Calculated properties

| compound | symmetry | method | calculated energy band gap [eV] | experimental value |
|---|---|---|---|---|
| B2 TiAl | Pm-3m | optB86b-vdW | 0.0 | TiAl (phase not stated): band gap = 0 eV (metallic, no gap) |